lanthanum- and chlorine-doped tetragonal ZrO2 (space group P42/nmc) with La on 6.25% of the cation sites and Cl on 3.12% of the anion sites, cell and ions relaxed to zero stress, single Zr30La2O62Cl2 SQS cell by DFT (r2SCAN) (remark: the same calculation in r2SCAN+rVV10 missed its lab check; the tetragonal cell is distorted, and is tetragonal only on average) -> mean static k value at fixed strain 34.1, minimum principal value of the static relative permittivity tensor at fixed strain 23.5, intermediate principal static dielectric constant at constant strain 33.1, largest principal static relative permittivity ε^S 45.6
rock-salt MgO:Sc,Li with 1 Sc_Mg and 1 Li_Mg in 16 formula units, lowest-energy configuration located, stress-free, space-group symmetry I4/mmm, apc ≤ bpc ≤ cpc, clamped single domain at 0 K by DFT (PBEsol) (remark: the same calculation in r2SCAN+rVV10 missed its lab check; r2SCAN+rVV10 misses the rise in permittivity seen in real (Be,Mg)O films) -> directionally averaged static relative permittivity εr 11.4, zero-frequency relative permittivity along a 11.3, static εr along b 11.3, static permittivity parallel to the c axis 11.6
Sr-doped polar orthorhombic (Pca2_1) HfO2 with Sr on 3.12% of cation sites, compensating vacancies on 1.56% and uncompensated vacancies on 1.56% of the O sites, cell and ions relaxed to zero stress, single Hf31SrO62 SQS cell by DFT (LDA) (remark: not checked against measurements) -> mean static k value at fixed strain 21.5, average ion-clamped dielectric constant ε∞ 5.29, εaa(0) at fixed strain, a being the long axis 19.2, ε22^S (static) 23.1, static dielectric constant along the polar c axis at fixed strain 22.1
polar orthorhombic (Pca21) Hf0.5Zr0.5O2 with Zn on 3.12% of the cation sites and compensating vacancies on 1.56% of the O sites, (111) film, biaxial strain ε = +2%, one quasi-random cation arrangement in a Zr16Hf15ZnO63 cell by r²SCAN+rVV10 (remark: not checked against measurements) -> mean static k value at fixed strain 25.7, out-of-plane static dielectric constant at fixed strain 24.3, average ion-clamped dielectric constant ε∞ 4.85, εaa(0) at fixed strain, a being the long axis 21.1, ε22^S (static) 27.5, static dielectric constant along the polar c axis at fixed strain 28.4
tetragonal (P42/nmc) HfO2 with Ba on 6.25% of the cation sites and compensating vacancies on 3.12% of the O sites, clamped to the polar phase's (001) plane at -2% biaxial strain, in its own lowest orientation, one quasi-random Hf30Ba2O62 cell by DFT (LDA) (remark: the same calculation in r2SCAN+rVV10 missed its lab check; the tetragonal cell is distorted, and is tetragonal only on average) -> mean static k value at fixed strain 25.6, total (electronic + ionic) out-of-plane dielectric constant at fixed strain, with the fourfold axis normal to the film 23.0, minimum principal value of the static relative permittivity tensor at fixed strain 21.9, intermediate principal static dielectric constant at constant strain 26.4, largest principal static relative permittivity ε^S 28.6
scandium and tungsten co-doped tetragonal-phase ZrO2 (P42/nmc), at 6.25% and 3.12% of cation sites, respectively, cell and ions relaxed to zero stress, single Zr29Sc2WO64 SQS cell by hybrid DFT (HSE06) (remark: the same calculation in r2SCAN+rVV10 missed its lab check; the cell is held, and may deform if free) -> mean static k value at fixed strain 51.9, minimum principal value of the static relative permittivity tensor at fixed strain 19.4, intermediate principal static dielectric constant at constant strain 63.2, largest principal static relative permittivity ε^S 73.1
La/V co-substituted Pca2₁ HfO2 (La on 3.12% of cation sites, V on 3.12% of cation sites), cell and ions relaxed to zero stress, single Hf30LaVO64 SQS cell by r²SCAN+rVV10 -> mean static k value at fixed strain 24.4, εaa(0) at fixed strain, a being the long axis 21.5, ε22^S (static) 26.3, static dielectric constant along the polar c axis at fixed strain 25.3
Sc-doped BaZrO3 perovskite with 1 Sc on Zr sites and 1 interstitial hydrogen per 8 f.u., lowest-energy configuration found, zero stress, space group Pm, pseudocubic axes a ≤ b ≤ c, single-domain response at 0 K and constant strain by r²SCAN+rVV10 with PBEsol's Born charges and ε∞ (remark: this method missed its lab check) -> directionally averaged static relative permittivity εr 42.3, zero-frequency relative permittivity along a 40.2, static εr along b 45.5, static permittivity parallel to the c axis 41.3
Ti-substituted Hf0.25Zr0.75O2 (monoclinic, P21/c) with a Ti cation fraction of 3.12%, cell and ions relaxed to zero stress, single Zr24Hf7TiO64 SQS cell by r²SCAN+rVV10 -> mean static k value at fixed strain 19.9, minimum principal value of the static relative permittivity tensor at fixed strain 16.0, intermediate principal static dielectric constant at constant strain 20.9, largest principal static relative permittivity ε^S 22.8